Calculated properties

monoclinic MgBe₂S₃ (magnesium beryllium sulfide) (Cc), (331̄)-oriented surface by r2SCAN → γ_surf 0.62 J/m²
triclinic Ni₇PdGe₈ (nickel palladium germanide) (P1̄), (021̄)-oriented surface, spin-unpolarized by r2SCAN → γ_surf 1.40 J/m²
monoclinic Ti₂W₂C₃ (titanium tungsten carbide) (C2/m), (101)-oriented surface by r2SCAN → γ_surf 2.28 J/m²
orthorhombic LuCuO₃ (lutetium copper oxide) (Pnma), (100)-oriented surface by r²SCAN+U+rVV10 → γ_surf 1.46 J/m²
rhombohedral Mg₃MnNi₈ intermetallic (R3m), (112̄0)-oriented surface by r2SCAN → γ_surf 1.91 J/m²
monoclinic ZrSnO₄ (zirconium tin oxide) (P2/c), (111)-oriented surface by r2SCAN → γ_surf 1.31 J/m²
Hf3SnO8 (P1), (111) surface by r²SCAN+rVV10 → γ_surf 1.70 J/m²
tetragonal LiGaPo₂(101) surface (I4̄2d) by r²SCAN+rVV10 → γ_surf 0.39 J/m²
orthorhombic MgAg₂Au₃ intermetallic (Cmmm), (010)-oriented surface by r2SCAN → γ_surf 0.99 J/m²
VRh4Pt4 (I4/mmm), (110) surface by r2SCAN → γ_surf 2.09 J/m²
tetragonal Mg₂CdO₃ (magnesium cadmium oxide) (I4/mmm), (001)-oriented surface by r²SCAN+rVV10 → γ_surf 0.93 J/m²
Ag2CdSiSeS3 (Cm), (111) surface by r2SCAN → γ_surf 0.40 J/m²
TaAl5 (P6322), (30-34) surface by r²SCAN+rVV10 → γ_surf 1.75 J/m²
orthorhombic ThAl₄Si₂ (thorium aluminum silicide) (Cmmm), (041)-oriented surface by r2SCAN → γ_surf 0.99 J/m²
cubic CuSc₂Se₄ (copper scandium selenide) (Fd3̄m), (100)-oriented surface by r²SCAN+rVV10 → γ_surf 0.68 J/m²
orthorhombic TiTa₆W₅ intermetallic (Immm), (101)-oriented surface by r2SCAN → γ_surf 3.14 J/m²